cluster of 2 Ru atoms on a WSe2 monolayer, lowest heaped or upright form by r2SCAN+rVV10 => shortest Ru-Ru internuclear distance in the cluster 2.28 Å, shortest distance to a surface Se atom 2.42 Å, total Bader charge of the cluster 0.21 e, net Hirshfeld spin moment of the cluster 5.0 Bohr magnetons, adhesion energy of the cluster to the support, without cluster relaxation energy (positive = attractive) 1.85 eV
Ru_6 cluster on the clean GaN(10-10) surface, lowest heaped or upright form by r2SCAN+rVV10 => shortest Ru-Ru internuclear distance in the cluster 2.23 Å, shortest distance to a surface N atom 1.98 Å, total Bader charge of the cluster 0.61 e, net Hirshfeld spin moment of the cluster 3.0 Bohr magnetons, adhesion energy of the cluster to the support, without cluster relaxation energy (positive = attractive) 9.98 eV